DFT results

## dissociation of adsorbed CH$_{3}$C(CH$_{2}$)CH$_{2}$ into adsorbed trimethylenemethane and H on Ru(0001), tmm: trimethylenemethane
RPBE//rev-vdW-DF2 results
remark: not checked against measurements
reaction energy at infinite separation of the adsorbed species: -0.44 eV

## pristine TiN(100), reaction Hthd → C11H19O2* + H* (by C-H scission, with the H going to the surface's N; Hthd = 2,2,6,6-tetramethyl-3,5-heptanedione (enol)), A = 1.78 nm² per cell
rev-vdW-DF2//r2SCAN+rVV10 results
remark: not checked against measurements
energy change of reaction from isolated reactants to adsorbed products: 0.09 eV

## the reaction N(CH3)2* → CH3NCH2* + H* on Si-terminated tetragonal MoSi2(112) precovered with 1.6 N(CH3)2 per nm², 1.24 nm² cell
r2SCAN+rVV10//rev-vdW-DF2 results
remark: not checked against measurements
reaction energy at infinite separation of the adsorbed species: 0.33 eV

## the reaction SiBrCl2* → SiBrCl* + Cl* on Si-terminated Mo3Si(110)
optB88-vdW//rev-vdW-DF2 results
remark: not checked against measurements
reaction energy at infinite separation of the adsorbed species: 0.15 eV

## amorphous TiO2 with 4.1 OH per nm², reaction O-H* + HfCp(OMe)3 → O-Hf(C5H5)(OMe)2* + MeOH (HfCp(OMe)3 = (cyclopentadienyl)trimethoxohafnium), 1.46 nm² cell
optB88-vdW//r2SCAN+rVV10 results
remark: not checked against measurements; one patch of a glass that a learned potential made
energy change of reaction from isolated reactants to adsorbed products: -2.40 eV
reaction energy including product desorption, relative to the separated reactants: -1.14 eV
desorption energy of the gaseous by-product: 1.26 eV

## β-Si3N4(0001) with 6.0 NH2 and 6.0 NH per nm², etch step (*N)2Si(OH)2 + HCOOH(g) → (*N)Si(OCHO)(OH)2 + *NH (HCOOH breaking the Si-N back bond; once the site has reacted with 1 H2O; the site also has a dative bond to *NH2), 1.50 nm² cell
RPBE//r2SCAN+rVV10 results
remark: not checked against measurements; other bonds change too
energy change of reaction from isolated reactants to product, best site found: -1.22 eV

## clean tungsten (110) surface, reaction MoF6 → MoF4* + F* + F*, A = 1.13 nm² per cell
r2SCAN+rVV10 results
remark: not checked against measurements
reaction energy with the products still adsorbed and the surface annealed, referenced to the separated reactants: -5.97 eV

## C$_{2}$H$_{2}$* → CHC* + H* step on the Si-terminated PtSi(011) slab (axes b < a < c)
r2SCAN+rVV10//rev-vdW-DF2 results
remark: not checked against measurements
reaction energy at infinite separation of the adsorbed species: 0.61 eV

## clean molybdenum (110) surface, reaction Mo(CO)6 → Mo(CO)5* + CO* at a full inhibitor layer of butanoic acid (bound by nPrCOOH → C4H7O* + O* + ½ H2; 3.9 per nm²), A = 1.54 nm² per cell
r2SCAN+rVV10 results
remark: not checked against measurements; the inhibitors move aside, over an unknown barrier
energy change of reaction from isolated reactants to adsorbed products: -0.14 eV

## reaction of adsorbed Al(CH$_{3}$CH(CH$_{2}$)CH$_{3}$)3 with adsorbed NiCl$_{2}$ to give adsorbed Al(CH$_{3}$CH(CH$_{2}$)CH$_{3}$)3Cl and NiCl on the Al/Ni-terminated (110) surface of NiAl
optB88-vdW//rev-vdW-DF2 results
remark: this method puts whole depositions too far uphill
reaction energy at infinite separation of the adsorbed species: 0.05 eV

## *NiCl$_{2}$ + *SiI$_{3}$ → *NiCl + *SiClI$_{3}$ on the mixed Ni/Si-terminated NiSi(111) surface
rev-vdW-DF2 results
remark: this method puts whole depositions too far uphill
reaction energy at infinite separation of the adsorbed species: 1.02 eV

## borosilicate glass with an atomic ratio B:Si = 4:15 (modeled as Si$_{30}$B$_{8}$O$_{72}$), reaction B-O + HF → B-F + H-O of one molecule with one B-O bond, at a single typical bond 1.36 Å long, where the attacked boron has 3 B–O bonds and the leaving oxygen has 1 O–B and 1 O–Si bonds 145° apart
rev-vdW-DF2 on r2SCAN+rVV10 geometries results
remark: the same calculation in r2SCAN+rVV10 missed its lab check on reaction energies; the glass is a bond-switching model; the attacked bond doesn't fully break
E(product) − E(empty glass) − E(free molecule): -0.15 eV

## bare Cu(111), reaction [C2H5S]* + Ru(tmm)(CO)3 → [C2H5S]Ru(tmm)(CO)2* + CO (Ru(tmm)(CO)3 = tricarbonyl(trimethylenemethane)ruthenium) at a full inhibitor layer of ethanethiol (bound by EtSH → C2H5S* + ½ H2; 6.1 per nm²), less one molecule per cell,, 1.48 nm² cell
optB88-vdW//r2SCAN+rVV10 results
remark: not checked against measurements
energy change of reaction from isolated reactants to adsorbed products: 0.83 eV
reaction energy including product desorption, relative to the separated reactants: 0.93 eV

## a-HfO$_{2}$ (6.7 OH nm⁻²) with coadsorbed MoF$_{5}$* + F* from MoF$_{6}$ (one surface O abstracted by Mo in the relaxed structure), reaction MoOF5* + H2 → MoHOF4* + HF, A = 1.19 nm² per cell
HSE06-D3(BJ)//r2SCAN+rVV10 results
remark: not checked against measurements; one patch of a glass that a learned potential made; the precursor's own reaction is doubtful
energy change of reaction from isolated reactants to adsorbed products: 0.73 eV
reaction energy including product desorption, relative to the separated reactants: 1.25 eV
reaction energy from the separated reactants to the separated products, with the surface annealed: 1.03 eV
desorption energy of the gaseous by-product: 0.52 eV

## amorphous SiBCN containing 8 atomic percent hydrogen (modeled as Si$_{28}$B$_{24}$N$_{54}$C$_{8}$H$_{10}$), reaction Si-C + NH3 → Si-NH2 + H-C of one molecule with one Si-C bond, one representative site, d(Si–C) = 1.88 Å, attacked Si bound to 3 N + 1 C, leaving C to 1 B + 3 Si, ∠Si–C–X = 77°, 99°, 115°
PBE0-D3(BJ) on r2SCAN+rVV10 geometries results
remark: the same calculation in r2SCAN+rVV10 missed its lab check on reaction energies; the glass is a bond-switching model; this glass's gap and easiest reactions may be those of defects; counted from a lower form of the glass
E(product) − E(empty glass) − E(free molecule): 0.15 eV

## the reaction cyclo[CH(SiI)CHCHCHCH]* → cyclo[CH(Si)CHCHCHCH]* + I* on Co/Si-terminated CoSi(100)
RPBE//rev-vdW-DF2 results
remark: not checked against measurements
reaction energy at infinite separation of the adsorbed species: 0.21 eV

## OH-terminated a-MoO$_{3}$ (4.1 OH/nm²) as a model for molybdenum native oxide, reaction O-H* + MoO2Cl2 → O-MoOCl2(OH)*, A = 1.46 nm² per cell
optB88-vdW//r2SCAN+rVV10 results
remark: not checked against measurements; one patch of a glass that a learned potential made
reaction energy with the products still adsorbed and the surface annealed, referenced to the separated reactants: -0.36 eV

## reaction H2* + Br* → HBr* + H* on Si/Ti-terminated C54-TiSi2(131) (axes a < b < c)
rev-vdW-DF2 results
remark: not checked against measurements
reaction energy at infinite separation of the adsorbed species: 2.01 eV

## amorphous Al$_{2}$O$_{3}$ with 7.2×10¹⁴ OH/cm², reaction O-H* + MoOCl4 → O-MoOCl3* + HCl at a full inhibitor layer of ethanol (bound by EtOH + OH* → C2H5O* + H2O; 5.4 per nm²), A = 1.11 nm² per cell
rev-vdW-DF2//r2SCAN+rVV10 results
remark: not checked against measurements; one patch of a glass that a learned potential made; the slab has a lower form
energy change of reaction from isolated reactants to adsorbed products: -0.49 eV

## decomposition of surface-bound CH$_{2}$CNHCH to surface-bound CH$_{2}$CNHC and hydrogen adatom on Rh(111)
r2SCAN+rVV10//rev-vdW-DF2 results
remark: not checked against measurements; the slab's lower magnetic state isn't used
reaction energy at infinite separation of the adsorbed species: -0.05 eV

## splitting of chemisorbed CH$_{3}$C(CH)C(CH$_{2}$)CH$_{2}$ into adsorbed CH$_{3}$C(C)C(CH$_{2}$)CH$_{2}$ and a hydrogen adatom on Al-terminated RuAl(100)
rev-vdW-DF2 results
remark: not checked against measurements
reaction energy at infinite separation of the adsorbed species: 0.90 eV

## amorphous SiO$_{2}$ with 4.1×10¹⁴ OH/cm², reaction O-H* + RuCpEt(CO)2 → O-Ru(C5H5)(CO)2* + C2H6 (RuCpEt(CO)2 = dicarbonyl(cyclopentadienyl)(ethyl)ruthenium), A = 1.45 nm² per cell
r2SCAN+rVV10 results
remark: not checked against measurements; one patch of a glass that a learned potential made; the slab has a lower form
energy change of reaction from isolated reactants to adsorbed products: -1.36 eV
reaction energy including product desorption, relative to the separated reactants: -1.17 eV
desorption energy of the gaseous by-product: 0.19 eV

## amorphous Ta2O5 (4.7 OH/nm²) after the reaction Mo(CO)6 → Mo(CO)5* + CO, reaction Mo(CO)5* + H2 → Mo(CO)4(H2)* + CO, simulation cell cross-section 1.27 nm²
HSE06-D3(BJ)//r2SCAN+rVV10 results
remark: not checked against measurements; one patch of a glass that a learned potential made; the reference surface relaxed to a lower form; the slab has a lower form
energy change of reaction from isolated reactants to adsorbed products: 0.56 eV
reaction energy including product desorption, relative to the separated reactants: 0.81 eV
desorption energy of the gaseous by-product: 0.25 eV

## the reaction Si2H6* → 2 SiH3* on Si-terminated MnP-type RhSi(011) (axes b < a < c)
rev-vdW-DF2 results
remark: not checked against measurements
reaction energy at infinite separation of the adsorbed species: -1.53 eV

## *AlH(CH$_{3}$)$_{2}$I + *ScI$_{2}$ → *Al(CH$_{3}$)$_{2}$I + *ScHI$_{2}$ on the mixed Al/Sc-terminated Al$_{3}$Sc(111) surface
RPBE//rev-vdW-DF2 results
remark: this method puts whole depositions too far uphill
reaction energy at infinite separation of the adsorbed species: -0.14 eV

## hydrogenated amorphous silicon carbonitride (SiCN:H) with 39% H (modelled as Si36N22C28H54), reaction Si-CH3 + HF → Si-F + CH4 of one molecule with one Si-CH3 bond, lowest found in a search over such bonds
r2SCAN+rVV10 results
remark: this method missed its lab check on reaction energies; the glass is a bond-switching model
energy change on reaction (starting from the free gas and the empty glass, by-product lost to the gas phase, negative if energetically favoured): -2.21 eV

## TaBr$_{5}$* + AlI$_{2}$* -> TaBr$_{4}$* + AlBrI$_{2}$* on Al-terminated Al$_{3}$Ta (110)
r2SCAN+rVV10//rev-vdW-DF2 results
remark: this method puts whole depositions too far uphill
reaction energy at infinite separation of the adsorbed species: -1.40 eV

## the reaction H2O* → OH* + H* on Ir(111) precovered with 9.7 O per nm², 1.03 nm² cell
r2SCAN+rVV10//rev-vdW-DF2 results
remark: not checked against measurements; the layer rearranges into a higher form than its reference, and a lower one may exist; the search may have missed a lower arrangement of the layer
reaction energy at infinite separation of the adsorbed species: 0.97 eV

## otherwise H-covered 4H-SiC(11-20), reaction SiCl2(g) → SiCl2* (addition to dangling bonds; one Si atom bonds to the bare site) at a bare Si atom, a neighbouring C bears H, 1.07 nm² cell
rev-vdW-DF2//r2SCAN+rVV10 results
remark: not checked against measurements
energy of reaction, from isolated reactants to product: -1.64 eV

## *Mo(NH$_{2}$)(OH) + *H → *Mo(NH$_{2}$) + *H$_{2}$O over Mo/N-terminated β-phase Mo$_{2}$N(001)
RPBE//rev-vdW-DF2 results
remark: this method puts whole depositions too far uphill; the program warned about an electronic state
reaction energy at infinite separation of the adsorbed species: 1.68 eV

## the reaction Ti(cyclo[CCHCHCHCH])(Cp)* → Ti(Cp)* + cyclo[CCHCHCHCH]* on Si-terminated TiSi(210) (axes b < c < a)
RPBE//rev-vdW-DF2 results
remark: this method puts whole depositions too far uphill
reaction energy at infinite separation of the adsorbed species: -0.05 eV

## otherwise clean Si(001)-(2×1) surface, reaction H* + H* → H2(g) (recombinative desorption) at the two atoms of one dimer (Si-H and Ge-H), A = 2.36 nm² per surface cell
r2SCAN+rVV10 results
remark: not checked against measurements; other bonds change too; the surface rearranged as it relaxed
reaction energy including product desorption: 1.66 eV
reaction energy to the adsorbed products, before desorption: 1.59 eV
desorption energy of the gaseous product: 0.07 eV